DFT results

Within rev-vdW-DF2, the (100) surface plane of monoclinic Se<sub>3</sub>Sn (P2<sub>1</sub>/m, No. 11) (11.2-Å-thick slab) (remark: doubtful: it includes the strain energy of another functional's geometry) is found to have a surface energy of 0.3 J/m2.
The (100) surface plane of monoclinic As<sub>2</sub>Mg<sub>2</sub>Pd<sub>3</sub> (C2/m, No. 12) (9.5-Å-thick slab) was studied in MACE-MPA-0 (machine-learned potential), where its surface energy equals 0.6 J/m2.
The (110) surface of Ba5AuAg4 (P4/mmm) (11.3 Å film) was studied in mBEEF (remark: doubtful: it includes the strain energy of another functional's geometry), where its surface energy equals 0.4 J/m2.
Within HISS, the (101) surface of Nb5Mn (P4/mmm) (9.1 Å film) (remark: doubtful: it includes the strain energy of another functional's geometry) is found to have a surface energy of 2.9 J/m2.
Within MACE-MPA-0 (machine-learned potential), the (001) surface of UMn4P2 (P42/mnm) (7.1 Å film) is found to have a surface energy of 2.1 J/m2.
Within DFT-r2SCAN, the (010) surface of Mg3Zn9Al2 (Immm) (9.5 Å film) is found to have a surface energy of 1.0 J/m2.
The (100) surface plane of tetragonal AsCuO<sub>4</sub> (I4<sub>1</sub>md, No. 109) (9.5-Å-thick slab) was studied in DFT-r2SCAN, where its surface energy equals 0.5 J/m2.
The (010) surface plane of orthorhombic Hg<sub>5</sub>Se<sub>3</sub>Te<sub>2</sub> (Imm2, No. 44) (11.1-Å-thick slab) was studied in DFT-r2SCAN, where its surface energy equals 0.2 J/m2.
Within DFT (LDA), the (100) surface plane of triclinic ClIRb (P-1, No. 2) (18.3-Å-thick slab) (remark: doubtful: it includes the strain energy of another functional's geometry) is found to have a surface energy of 0.2 J/m2.
The (11-20) surface plane of trigonal Ag<sub>2</sub>BiIn<sub>5</sub>Ni<sub>2</sub> (P3m1, No. 156) (4.5-Å-thick slab) was studied in SevenNet-0 (machine-learned potential), where its surface energy equals 0.4 J/m2.
Within BEEF-vdW, the (100) surface of YPt2GaSi (P4/nmm) (4.1 Å film) (remark: doubtful: it includes the strain energy of another functional's geometry) is found to have a surface energy of 1.3 J/m2.
Within DFT-HSE06, the (010) surface plane of monoclinic CoLa<sub>2</sub>MnO<sub>6</sub> (10.8-Å-thick slab) is found to have a surface energy of 1.2 J/m2.